DFT results

O2 on the osmium (0001) surface at an oxygen coverage of 3/8 monolayer (oxygen placed next to the pair) was studied in the mean of r2SCAN and BEEF-vdW (remark: may be unconverged), where its surface work function φ prior to O2 adsorption equals 5.70 eV.